Computed values

r2SCAN+rVV10 predicts that Th<sub>2</sub>BiN<sub>2</sub> (No. 139) has a density of 10.10 g/cm³, a cohesive energy of 6.76 eV/atom and a states at Fermi level of 0.16 per eV per atom. Experimentally, Th2BiN2 (I4/mmm) has a density of 10.3 g/cm³ ((Na0.25Bi0.75)2O2Cl type, X-ray density).
r2SCAN gives Al<sub>8</sub>Cr<sub>4</sub>Er (No. 139) a density of 4.69 g/cm³, an energy above competing phases of 0 meV/atom and a states at Fermi level of 0.29 per eV per atom.
PBE predicts that Pb<sub>2</sub>PtRhRb (No. 119) has a density of 9.10 g/cm³, an energy above competing phases of 30 meV/atom, a cohesive energy of 3.74 eV/atom and a states at Fermi level of 0.28 per eV per atom.
r2SCAN+rVV10 gives TiLaGe (No. 139) a density of 6.07 g/cm³, an energy above competing phases of 8 meV/atom, a cohesive energy of 5.14 eV/atom and a states at Fermi level of 0.50 per eV per atom.
r2SCAN predicts that NaBaH3 (R-3c) has a density of 3.44 g/cm³, an energy above competing phases of 23 meV/atom and a cohesive energy of 2.50 eV/atom.
PBEsol predicts that Al<sub>6</sub>Sr (No. 136) has a density of 2.96 g/cm³ and a states at Fermi level of 0.32 per eV per atom.
r2SCAN gives RhNa<sub>2</sub>KH<sub>4</sub> (No. 87) a density of 2.92 g/cm³, an energy above competing phases of 45 meV/atom and a cohesive energy of 2.52 eV/atom.
r2SCAN predicts that MgAs<sub>2</sub>O<sub>6</sub> (No. 136) has a density of 5.31 g/cm³, an energy above competing phases of 114 meV/atom and a cohesive energy of 4.38 eV/atom.